{"formula": "AlSb", "sg": "F-43m", "case": "shear displacement of 1/2[1-10] across the (111) slip plane, in the shuffle set, with 10×10²⁰ free holes per cm³", "xc": "HSE06 on r²SCAN geometries", "remark": "not checked against measurements", "unstable stacking fault energy (relaxed only along the normal) [mJ/m²]": 934}
{"formula": "amorphous oxide with a metal composition of In:Ga:Zn = 3:1:2", "case": "Zn atom (neighbours O at 1.94, 2.01, 2.02 and 2.15 Å; nearest metal In at 3.02 Å; 2.1 Å from the defect) at an O vacancy (charge +1; the missing O was bonded to 1 In, 2 Ga and 1 Zn; nearest metals In at 1.8 Å, Ga at 2.1 Å, Zn at 2.1 Å, Ga at 2.2 Å and In at 3.8 Å)", "xc": "HSE06 on r²SCAN geometries", "remark": "not checked against measurements; a learned potential made the glass; it may ionize in a larger cell; the isotropic part lacks core polarization; this form is never the stable one in HSE06", "isotropic ⁶⁷Zn hyperfine coupling [MHz]": 15.9, "principal ⁶⁷Zn hyperfine value (smallest in size) [MHz]": 14.7, "principal ⁶⁷Zn hyperfine value (middle in size) [MHz]": 15.2, "principal ⁶⁷Zn hyperfine value (largest in size) [MHz]": 17.8}
{"formula": "YAgSb2", "sg": "P4/nmm", "case": "r2SCAN structure", "xc": "PBEsol + Boltzmann transport with a constant relaxation time", "remark": "the same calculation in r2SCAN missed its lab check on Hall coefficients for a constant mean free path; a component's sign depends on the scattering that is assumed; may not be converged; so anisotropic that a polycrystal's value can lie far from the mean", "ordinary weak-field Hall coefficient at 295 K (negative if electron-like) (field along a) [×10⁻¹⁰ m³/C]": -12.4, "ordinary weak-field Hall coefficient at 295 K (negative if electron-like) (field along c) [×10⁻¹⁰ m³/C]": -0.564, "ordinary weak-field Hall coefficient at 295 K (negative if electron-like) (averaged over directions) [×10⁻¹⁰ m³/C]": -8.45}
{"formula": "ZrSiO4", "sg": "I41/amd", "case": "lanthanum-for-zirconium substitution, in its lowest form at each charge", "xc": "HSE06", "remark": "the supercell may bias an open shell's anisotropy; not checked against measurements", "transition level above the valence band top at a hydrostatic volume change of -1.5% (0/-1) [eV]": 0.459, "transition level above the valence band top at a hydrostatic volume change of +1.5% (0/-1) [eV]": 0.481, "transition level above the valence band top at -2% biaxial strain in the (001) plane (0/-1) [eV]": 0.538, "transition level above the valence band top at +2% biaxial strain in the (001) plane (0/-1) [eV]": 0.401, "transition level above the valence band top at -1% strain under uniaxial stress along [100] in the most favourable orientation (0/-1) [eV]": 0.500, "transition level above the valence band top at +1% strain under uniaxial stress along [100] in the most favourable orientation (0/-1) [eV]": 0.469}
{"formula": "gaseous SiEt2", "case": "name: diethylsilicon", "xc": "ωB97X-D3(BJ)", "Hirshfeld charge on the Si atom [e]": 0.20, "Hirshfeld charge on each ethyl ligand [e]": -0.10}
{"formula": "β-Ga2O3", "sg": "C2/m", "case": "Ge on Ga's site next to a vacancy of O, in its lowest form at each charge", "xc": "HSE06", "remark": "not checked against measurements", "relaxation volume (charge +1, Fermi level at the valence band top) [Å³]": -3.0, "relaxation volume (charge +1, Fermi level at the conduction band bottom) [Å³]": 4.4, "slope of the formation energy with tensile biaxial strain in the (001) plane (charge +1, Fermi level at the valence band top) [meV/%]": 77, "slope of the formation energy with tensile strain under uniaxial stress along [100] (charge +1, Fermi level at the valence band top) [meV/%]": -58}
{"formula": "Cu(111) whose terrace holds 1.1 Cl atoms per nm²", "case": "etch step *Cu + *Cl → CuCl(g) (the Cu is an adatom, and takes Cl from the terrace), 0.88 nm² cell", "xc": "RPBE//r²SCAN+rVV10", "remark": "not checked against measurements", "reaction energy (to the separated products) [eV]": 1.44, "reaction energy (to the adsorbed products, before desorption) [eV]": -0.18, "desorption energy of the gaseous product [eV]": 1.62}
{"formula": "gaseous GaMe3(NCMe)⁺", "case": "doublet, cation of: (acetonitrile)trimethylgallium", "xc": "ωB97X-D3(BJ)", "highest Hirshfeld spin population on one methyl ligand": 0.76, "Hirshfeld spin population on the acetonitrile ligand": 0.01}
{"formula": "Pca2₁ ZrO2 with 6.25% Al on cation sites, compensated by vacancies on 1.56% of O sites", "case": "(001) film at +2% biaxial strain, one quasi-random Zr30Al2O63 cell", "xc": "PBEsol", "remark": "not checked against measurements", "mean static permittivity (at fixed strain)": 31.2, "static permittivity normal to the film (at fixed strain)": 35.6, "mean optical permittivity": 5.37, "static permittivity along the long axis a (at fixed strain)": 23.1, "static permittivity along b (at fixed strain)": 34.8, "static permittivity along the polar axis c (at fixed strain)": 35.6}
{"formula": "tin segregated at the Cu(111)∥Al-terminated wz-AlN(0001) coincidence interface", "case": "substituting on the most compressed Cu site, one solute atom per 0.72 nm², matched at 13:9 surface cells, rotated by 13.9°, AlN strained by -2.2% and -2.2%", "xc": "r2SCAN", "remark": "not checked against measurements; an idealized interface, with no sites tried inside the AlN", "segregation energy from a substitutional site in bulk Cu (negative if bound) [eV]": 0.11}
{"formula": "4H-SiC", "sg": "P63mc", "case": "vacant C lattice site, 4H polytype, hexagonal (h) C site, charge +2, no free-carrier scattering, 1e20 defects/cm³", "xc": "r²SCAN + T-matrix and Boltzmann transport", "remark": "this method missed its lab check on dopants that give free carriers; the defect's scattering is probably a little low; a lower structure may have been missed; this charge state may not be the stable one", "lattice thermal conductivity at 300 K (perpendicular to c) [W/(m K)]": 194, "lattice thermal conductivity at 300 K (along c) [W/(m K)]": 169}
{"formula": "bond-breaking step that turns adsorbed CH3CHO into adsorbed CH3CO plus hydrogen adatom on Co/Si-terminated CoSi2(110)", "xc": "RPBE//rev-vdW-DF2", "remark": "not checked against measurements", "reaction energy (each species adsorbed separately) [eV]": 0.41}